Calculated properties

Formula  Symmetry  Method  Quadrupole coupling size (Sc) [MHz]  Highest NQR line (Sc) [MHz]  Field gradient Vzz (V) [×10²¹ V/m²]  Field gradient's asymmetry (V)  Quadrupole coupling size (V) [MHz]  Highest NQR line (V) [MHz]
Cs2ScV3F12  R-3m  r2SCAN+U  4.44  0.951  -1.34  0.96  1.68  0.325